Formula; Symmetry; System; Theory; Result
NbW5; Cmmm; -; DFT-r2SCAN; "G 140 GPa; Young's modulus E 363 GPa"
La3NbO7; Cmcm; (101) slab; the study of adsorption in HSE06+D4 (starting from r²SCAN's structures); ΔE_ads(OH) at the HSE06-D4 level 0.92 eV
Cu2CdGeTeS3; Cm; -; DFT-HSE06; "theoretical E_g (direct) 1.20 eV; theoretical band gap with SOC 1.16 eV"
Ge5Se6; C2/m; -; DFT-r2SCAN; net magnetization 0.0 μB/atom
InAl8; I4/mmm; -; DFT-r2SCAN; bulk modulus B_0 83 GPa
Ba2Zn5Ge3; P4mm; -; r²SCAN+rVV10; volume 21 A^3/atom
NaNdOsH6; F-43m; no spin; DFT-r2SCAN; ΔE_f -0.6 eV atom⁻¹
Bi2Se; P-3m1; -; r²SCAN+D4; bulk modulus B_0 34 GPa
Ca16GeV15O48; P-1; -; r²SCAN+U; ΔE_f -2.9 eV atom⁻¹
Sr16WSi7O32; P1; (101) slab; DFT-r2SCAN; surface formation energy 0.9 J/m2
Hf5N2; C2/c; isolated V solute atom; DFT-r2SCAN; "enthalpy of solution of V 0.73 eV; ΔH_sol(V) at saturation 0.87 eV; relaxation volume of the V solute -5.8 Å³"
Zn4V2O9; P21; Ag on Zn's site; the study of a defect (r²SCAN, against HSE06's band edges); ΔH_f of the defect at E_F = E_VBM + E_g/2 in its most favorable growth limit 1.20 eV